formula	case	method	remark	log10 of the rate constant in s⁻¹ (200 °C)	log10 of the rate constant in s⁻¹ (300 °C)	log10 of the rate constant in s⁻¹ (400 °C)
inward diffusion of N at the stepped Mo(321) surface	1.8 N atoms/nm², from its most stable site up to 2.15 Å deep to that 2.15 to 4.3 Å deep	RPBE + harmonic transition-state theory on rescaled rev-vdW-DF2 geometries and vibrations	-	0.3	2.5	4.1
outward H diffusion at the Si-terminated (112) surface of tetragonal WSi$_{2}$	1.2 H atoms/nm², from the most stable subsurface site within 2.15 Å of the surface to the most stable surface site, tunneling neglected	BEEF-vdW + harmonic transition-state theory on rescaled rev-vdW-DF2 geometries and vibrations	not checked against measurements	7.6	8.6	9.4